First-principles data

Y2Al3Si2 (space group C2/m), (100) surface, 5.0 Å film by HISS -> theoretical electronic band gap 0.00 eV